HfV3O8 in Immm by AM05 (remark: doubtful: it includes the strain energy of another functional's geometry) => excess enthalpy over a mechanical mixture of P42/mnm VO2 and P42/mnm HfO2 68.01 meV/atom